We ran r2SCAN ΔSCF on r2SCAN+rVV10 geometries on a surface Cl atom (bonded to Si; 1.1 Å below the adsorbate-free surface's top heavy atom) beside intact adsorbed imidazole on silicon (100) surface in the 2×1 reconstruction with one chlorine atom bonded to each dimer atom (surface coverage 0.85 nm⁻²) (remark: a bond of the surface opens) and found that its core-level Cl 2p3/2 binding energy (from the vacuum level of the adsorbate-free surface, calibrated to one measured line) is 202.76 eV.
We ran HSE06 on r2SCAN geometries on a Ga atom (bonded to 4 O; 2.73 Å from the defect) at an O vacancy holding one H (charge +1; as H on metal; the missing O was bonded to 3 In and 1 Ga; nearest metals In at 1.9 Å, In at 2.2 Å, In at 2.6 Å, Ga at 2.7 Å and In at 3.8 Å) in amorphous In-Ga-Zn oxide (In:Ga:Zn = 3:2:1) (remark: such values missed their lab check; a learned potential made the glass; the sign means little, as η is near 1) and found that its quadrupole coupling C_Q of ⁷¹Ga is -26.1 MHz.
When gaseous TaH5⁺ (doublet, rearranged, cation of: tantalum pentahydride) is calculated with ωB97X-D3(BJ), the Hirshfeld charge on the Ta atom is 0.98 e, the least positive Hirshfeld charge on one H atom is -0.06 e, the most positive Hirshfeld charge on one H atom is 0.10 e, the Hirshfeld spin population on the Ta atom is 0.90, the lowest Hirshfeld spin population on one H atom is 0.00 and the highest Hirshfeld spin population on one H atom is 0.05.
We ran transition-state theory on r2SCAN+rVV10 on the reaction Ru(tmm)(CO)3 → Ru(tmm)(CO)2* + CO (Ru(tmm)(CO)3 = tricarbonyl(trimethylenemethane)ruthenium) at a full inhibitor layer of pyridine (bound by pyridine + H* → C5H6N*; 1.4 per nm²) on a-TiO₂ slab with 4.1 surface OH per nm² (cell footprint 1.46 nm², gas pressure set to 10 Pa) (remark: not checked against measurements; one patch of a glass that a learned potential made; the reference layer relaxed to a lower form; the separated products may be too high; with estimated vibrations) and found that its Arrhenius activation energy of desorption of the gaseous product (250 °C) is 0.18 eV, its log10 of the prefactor of desorption of the gaseous product in s⁻¹ (250 °C) is 14.3 and its log10 of the rate constant of desorption of the gaseous product in s⁻¹ (250 °C) is 12.6.
We ran LDA on tetragonal HfO₂ in P42/nmc with V at 12.5% of the cation sites and cation vacancies at 3.12% of the cation sites for charge neutrality (0 GPa, Hf₂₇V₄O₆₄ quasirandom supercell, single configuration) (remark: the same calculation in r2SCAN+rVV10 missed its lab check; the tetragonal cell is distorted, and is tetragonal only on average) and found that its mean static permittivity (at fixed strain) is 28.4, its lowest principal static permittivity (at fixed strain) is 20.3, its middle principal static permittivity (at fixed strain) is 29.0 and its highest principal static permittivity (at fixed strain) is 35.9.
We ran r²SCAN on a threefold-coordinated Si atom (Si_3≡Si•) near the interface of HfO₂/SiO₂ on Si(001) (0.4 Å into the Si from interface 1, the upper (001) face of Si against SiO2, total charge +1, reaction: Si-H + H in a bond of the channel → bare Si + H2) (remark: one path at one site in one model; the same calculation in HSE06 missed its lab check) and found that its energy of the initial state relative to the neutral dangling bond alone, H2 in the gas and a hole at the valence edge of Si is -0.17 eV, its energy of the transition state relative to the neutral dangling bond alone, H2 in the gas and a hole at the valence edge of Si is 0.70 eV and its energy of the final state relative to the neutral dangling bond alone, H2 in the gas and a hole at the valence edge of Si is 0.16 eV.
We ran r²SCAN on an O atom (bonded to 2 In and 1 Ga at 1.81 to 2.07 Å) in low-density a-InGaZnO₄ (ρ = 5.24 g/cm³) (sample 4, generated by quenching, no defect introduced) (remark: such values missed their lab check; a learned potential made the glass) and found that its quadrupole coupling C_Q of ¹⁷O is 5.19 MHz and its field-gradient asymmetry η is 0.22.
We ran RPBE ΔSCF on r2SCAN+rVV10 geometries on an O atom (in C8H10ORu; bonded to C, and to Ru of the surface) of reacted RuCpEt(CO)2 (split into C8H10ORu (on Ru) and CO (on Ru)) on adsorbate-free Ru(0001) (surface coverage 0.99 nm⁻²) (remark: its lab check passed, but had no case like this; other products may be lower) and found that its core-level O 1s binding energy (from the Fermi level, calibrated to one measured line) is 531.34 eV.